Calculated properties

When a Ga atom (with a share of the trapped electrons; neighbours O at 1.77, 1.83 and 1.84 Å; nearest metal Zn at 2.75 Å; 1.71 Å from the defect) at an O vacancy (charge 0; the missing O was bonded to 1 In, 1 Ga and 1 Zn; nearest metals In at 1.6 Å, Ga at 1.7 Å, Zn at 1.8 Å, In at 3.7 Å and Zn at 4.0 Å) in underdense amorphous InGaZnO₄ of density 4.75 g/cm³ is calculated with HSE06 ΔSCF on r2SCAN geometries (remark: not checked against measurements; a learned potential made the glass), the XPS chemical shift ΔEb of the Ga 2p level relative to its mean in the defect-free film is -0.32 eV.